Simulation summary

With DFT (r2SCAN), we obtain for a (110)-oriented slab of MgSr2Zn (t ≈ 8 Å, outermost Mg atoms replaced with Tl) (remark: doubtful) a density of states within about 0.2 eV of the Fermi level of 0.944 states/eV per atom. Calculations on the (110) AgAuSb surface [F-43m] (18.2 Å thick) with HSEsol yield a density of states within about 0.2 eV of the Fermi level of 0.338 states/eV per atom. Calculations on the (110) MnMoNbTa surface [P4mm] (6.6 Å thick) with DFT-PBEsol yield a density of states within about 0.2 eV of the Fermi level of 1.092 states/eV per atom and a largest spin moment on one atom of 1.879 μB. Calculations on the (010) IrNiY2 surface [P21/m] (4.1 Å thick) with r²SCAN+rVV10 (remark: doubtful) yield a density of states within about 0.2 eV of the Fermi level of 0.799 states/eV per atom. With SG4, we obtain for In4PtSc5 [P4/mmm] a density of states within about 0.2 eV of the Fermi level of 0.861 states/eV per atom. Calculations on the (10-10) V2W surface [P-3m1] (14.7 Å thick) with HSEsol yield a density of states within about 0.2 eV of the Fermi level of 0.877 states/eV per atom. With DFT-PBEsol, we obtain for the (101) Rh3Ti2Y surface [P4/mmm] (8.8 Å thick) a density of states within about 0.2 eV of the Fermi level of 0.896 states/eV per atom. Calculations on the (001) Cu4P2Y surface [P42/mnm] (9.4 Å thick) with HISS yield a density of states within about 0.2 eV of the Fermi level of 0.268 states/eV per atom. With HSE12s, we obtain for the (110) surface of Hf5Fe4Pd [P4/mmm] (8.7 Å film) a density of states within about 0.2 eV of the Fermi level of 0.562 states/eV per atom. With DFT (r2SCAN), we obtain for the (10-10) surface of Hf3N [R-3c] (8.0 Å film) a density of states within about 0.2 eV of the Fermi level of 0.677 states/eV per atom. With DFT (LDA), we obtain for the (100) V-phase AlSc2Si2 surface (13.1 Å thick) a density of states within about 0.2 eV of the Fermi level of 0.483 states/eV per atom. Calculations on the (100) surface of YPd2Ge2 [I4/mmm] (8.4 Å film) with rev-vdW-DF2 yield a density of states within about 0.2 eV of the Fermi level of 0.605 states/eV per atom. Calculations on a (001)-oriented slab of BiScZr (thickness ≈ 8 Å, indices referred to the ordered cell, Lu substituted for the outermost Sc) with hybrid DFT (HSE06) yield a density of states within about 0.2 eV of the Fermi level of 0.520 states/eV per atom. With hybrid DFT (HSE06), we obtain for the (11-20) CoCuPdSn surface [P3m1] (3.9 Å thick) a density of states within about 0.2 eV of the Fermi level of 0.278 states/eV per atom, a spin polarisation near the Fermi level of 5.31 % and a largest spin moment on one atom of 2.019 μB. With SCAN+rVV10, we obtain for Pd6ScSn2 [P-62m] a density of states within about 0.2 eV of the Fermi level of 0.280 states/eV per atom. With optB88-vdW, we obtain for the (110) AuGeP2 surface [I-42d] (5.9 Å thick) a density of states within about 0.2 eV of the Fermi level of 0.625 states/eV per atom. Calculations on Zr4GaPN2 [P-6m2] with DFT-PBEsol yield a density of states within about 0.2 eV of the Fermi level of 0.291 states/eV per atom, a shear modulus (Hill average) of 106.5 GPa, a Young's modulus (Hill average) of 264.2 GPa, an elastic constant C11 of 290.5 GPa, an elastic constant C12 of 101.7 GPa and an elastic constant C13 of 112.3 GPa. Calculations on PtSi2Zr [Cmcm] with HISS yield a density of states within about 0.2 eV of the Fermi level of 0.144 states/eV per atom. Calculations on the (11-20) CHf2Si surface [P63/mmc] (8.1 Å thick) with hybrid DFT (HSE06) (remark: doubtful) yield a density of states within about 0.2 eV of the Fermi level of 0.443 states/eV per atom. Calculations on the (10-10) surface of ScAuSn [P63mc] (11.8 Å film) with DFT (r2SCAN) yield a density of states within about 0.2 eV of the Fermi level of 0.403 states/eV per atom. Calculations on the (11-20) Ni2SbSn surface [P-6m2] (3.9 Å thick) with DFT (LDA) (remark: doubtful) yield a density of states within about 0.2 eV of the Fermi level of 0.468 states/eV per atom. With WC, we obtain for TaPdZn2 [P4/mmm] a density of states within about 0.2 eV of the Fermi level of 0.426 states/eV per atom and a mean Fermi velocity of 5.511 10⁵ m/s. Calculations on the (010) MoNiRu surface [P21/m] (8.4 Å thick) with DFT-PBEsol yield a density of states within about 0.2 eV of the Fermi level of 1.139 states/eV per atom. Calculations on the (110) Co2GaIr surface [F-43m] (6.2 Å thick) with vdW-DF yield a density of states within about 0.2 eV of the Fermi level of 1.386 states/eV per atom, a spin polarisation near the Fermi level of -69.63 % and a largest spin moment on one atom of 1.860 μB.